Computed values

According to DFT (r2SCAN), Ti3O in P63/mmc has an excess of the states just below the Fermi level over those just above of -4 % and a density of states on the side that has fewer of 0.74 per eV per atom.
According to DFT (r2SCAN), CdPd3 in P63/mmc has an excess of the states just below the Fermi level over those just above of 41 % and a density of states on the side that has fewer of 0.52 per eV per atom.
According to DFT (r2SCAN), ScRh2As2 in I4/mmm has an excess of the states just below the Fermi level over those just above of -12 % and a density of states on the side that has fewer of 0.55 per eV per atom.
According to DFT (r2SCAN), Ti3N in P6322 has an excess of the states just below the Fermi level over those just above of -17 % and a density of states on the side that has fewer of 0.48 per eV per atom.
At the DFT (r2SCAN) level, CrW4Si3 in I4/mcm shows an excess of the states just below the Fermi level over those just above of 5 % and a density of states on the side that has fewer of 0.44 per eV per atom.
At the DFT (r2SCAN) level, W4VSi3 in I4/mcm shows an excess of the states just below the Fermi level over those just above of 12 % and a density of states on the side that has fewer of 0.41 per eV per atom.